Simulation summary

| compound | symmetry | system | method | remark | result |
|---|---|---|---|---|---|
| hexagonal Laves phase YOs₂ | - | (112̄0)-oriented single crystal, current in the (112̄0) plane at 90° to [0001], completely diffuse boundary scattering at the surfaces | PBEsol + a Boltzmann size-effect model | not checked against measurements; its bulk resistivity comes from a calculation that missed its lab check; the phonons aren't converged; the lattice has imaginary phonons at 295 K in one or more functionals; the mean free path is too short for Boltzmann transport to be reliable | resistivity of a 5 nm wide square wire at 295 K 110 μΩ-cm; resistivity of a 10 nm wide square wire at 295 K 97.5 μΩ-cm; resistivity of a 20 nm wide square wire at 295 K 91.8 μΩ-cm |
| Nb₅B₆ | Cmmm | averaged over crystal orientations, single-crystalline, specularity p = 0, a axis shorter than b | PBEsol + a Boltzmann size-effect model | not checked against measurements; its bulk resistivity comes from a calculation that missed its lab check | resistivity of a 5 nm wide square wire at 295 K 35.8 μΩ-cm; resistivity of a 10 nm wide square wire at 295 K 23.3 μΩ-cm; resistivity of a 20 nm wide square wire at 295 K 17.0 μΩ-cm; resistivity of a 50 nm wide square wire at 295 K 13.3 μΩ-cm |